Simulation summary

Crystal & Space group & Case & Method & Remark & Valence band maximum below the vacuum level [eV] & expt. \\
\hline
BiInSe$_2$ & R3m & (01$\bar{1}$2) slab, terminated by half a layer of In over Se, from the bulk band edges & r2SCAN+rVV10 & - & 4.35 & - \\
perovskite CaMnO$_3$ & Pnma & (001) slab, terminated by 2 O over O, from the bulk band edges & r2SCAN+U & - & 6.65 & - \\
Ba$_4$Si$_2$Te$_5$Se$_3$ & P1 & (100) slab, terminated by half a layer of Se over Ba$_2$SiTe$_2$, from the bulk band edges & HSE06 & - & 5.57 & - \\
CaAlF$_5$ & P2$_1$/c & (001) slab, terminated by F over F and Al, from the bulk band edges & HSE06 & - & 10.18 & - \\
RbInS2 & C2/c & (110) surface, ending in In over 2 S and S, from the bulk band edges & r2SCAN+rVV10 & - & 5.66 & - \\
rhombohedral LaCuO$_3$ & - & (11$\bar{2}$0) slab, terminated by 2 O over O, from the bulk band edges & r2SCAN & - & 6.15 & - \\
57R-SiC & - & (01$\bar{1}$2) slab, terminated by SiC (out of Si$_4$C$_4$) over half a layer of Si$_4$C$_4$, half a layer of Si$_4$C$_4$, Si$_2$C$_2$ (out of Si$_3$C$_3$), Si$_4$C$_3$ (out of Si$_4$C$_4$) and Si$_4$C$_4$, from the bulk band edges & HSE06 & - & 6.29 & SiC (cubic, F-43m): ionisation energy = 7 eV (photoemission threshold) \\
inverse spinel NiIn$_2$S$_4$ & Imma & (110) slab, terminated by half a layer of In over S, from the bulk band edges & r2SCAN & - & 5.40 & - \\
orthorhombic BaSi2 & Pnma & (010) surface, ending in Si over Ba2Si2, from the bulk band edges & HSE06 & - & 4.09 & - \\
SrV(PO$_4$)$_2$ & C2/m & (11$\bar{1}$) slab, terminated by O over half a layer of Sr and PO, from the bulk band edges & r2SCAN+U & - & 6.89 & - \\
Ba2Nb2O7 & Cmc21 & (130) surface, ending in O over O and Ba, from the bulk band edges & HSE06 & - & 6.55 & - \\
SmCuS$_2$ & P2$_1$/c & (010) slab, terminated by Sm over S, from the bulk band edges & HSE06 & 4f levels left out & 3.91 & - \\